DFT results

crystal & symmetry & method & result \\
\hline
F2 Ga2 O4 Si1 & Pnma, No. 62 & DFT-r2SCAN & mh* (∥ c) 2.0 m₀; mh* (∥ a) 2.8 m₀; hole mass along the b-axis 7.3 m₀ \\
mercury ruthenium bromide Hg₂RuBr₈ & P-1, No. 2 & r²SCAN+rVV10 & hole effective mass at 18° from [1−1−1] 11 m₀; mh* (15° from c) 15 m₀; hole effective mass at 26° from [110] 27 m₀ \\
F1 Mo1 O4 Tb1 & P2₁/c, No. 14 & DFT-r2SCAN & hole effective mass at 20° from [101] 2.3 m₀; hole mass along the b-axis 3.0 m₀; hole effective mass at 5° from [10−1] 26 m₀ \\
C₃H₆AuIN₂S & P2₁/c, No. 14 & r²SCAN+rVV10 & effective mass of holes at 4° to the a-axis 0.28 m₀; hole mass along the b-axis 2.0 m₀; valence-band hole effective mass at an angle of 4° to the reciprocal axis c* 8.3 m₀ \\
C20H8S2 & P21/c & r²SCAN+rVV10 & hole mass along the b-axis 0.86 m₀ \\
Rb4ZnSb2 & R-3m & r²SCAN+rVV10 & hole effective mass in the ab plane 2.3 m₀; mh* (∥ c) 9.7 m₀ \\
LiMnO4 & Cmcm & DFT-r2SCAN & mh* (∥ a) 1.4 m₀; hole mass along the b-axis 2.9 m₀; mh* (∥ c) 8.8 m₀ \\
magnesium niobium vanadium oxide MgNbVO₆ & P4₂nm, No. 102 & DFT-r2SCAN & hole effective mass in the ab plane 1.9 m₀; mh* (∥ c) 3.0 m₀ \\
In1 P1 S4 & P-42c, No. 112 & r²SCAN+rVV10 & hole effective mass in the ab plane 2.6 m₀; mh* (∥ c) 2.4 m₀ \\
copper indium selenide CuIn₃Se₅ & P1, No. 1 & r²SCAN+rVV10 & valence-band hole effective mass at an angle of 18° to the reciprocal axis c* 0.46 m₀; effective mass of holes at 5° to the a-axis 0.89 m₀; hole effective mass mh* at 18° from the b* axis 3.1 m₀ \\
LuPuO4 & P4/mmm & DFT-r2SCAN & hole effective mass in the ab plane 0.76 m₀; mh* (∥ c) 3.2 m₀ \\
B2 Ho2 Na2 O10 Te1 & P2₁/c, No. 14 & DFT-r2SCAN & effective mass of holes at 3° to the a-axis 6.8 m₀; hole mass along the b-axis 32 m₀; valence-band hole effective mass at an angle of 3° to the reciprocal axis c* 40 m₀ \\